Simulation summary

* Sc2Ni3Ru in #194: r2SCAN mean energy of a set of vacancies 1.78 eV
* FeNiSi in #62: r²SCAN+rVV10 mean energy of a set of vacancies 1.52 eV
* Fe2Co3Si in #164: r2SCAN mean energy of a set of vacancies 1.16 eV
* MnFe6Ge in #187: r2SCAN mean energy of a set of vacancies 1.50 eV
* CoNiGa2 in Fm-3m: r2SCAN mean energy of a set of vacancies 0.20 eV
* Co2GaGe2 in #164: r2SCAN mean energy of a set of vacancies 0.64 eV
* CsCl-type RhGa: r2SCAN mean energy of a set of vacancies 0.11 eV
* Hf3Nb2Ge3 in P63/mcm: r2SCAN mean energy of a set of vacancies 2.24 eV
* YCoAl2 in Cmcm: r2SCAN mean energy of a set of vacancies 2.03 eV
* orthorhombic Y3Ge5: r2SCAN mean energy of a set of vacancies 0.89 eV
* Mn2Co in I4/mmm: r2SCAN mean energy of a set of vacancies 2.20 eV
* beta-Mn3Al9Si: r2SCAN mean energy of a set of vacancies 1.21 eV
* Lu2ScNi9 in #160: r2SCAN mean energy of a set of vacancies 1.24 eV
* Y2MgGe2 in Cmmm: r2SCAN mean energy of a set of vacancies 1.52 eV
* Sc2NiSi3 in #69: r2SCAN mean energy of a set of vacancies 1.92 eV
* gold: PBEsol mean energy of a set of vacancies 0.63 eV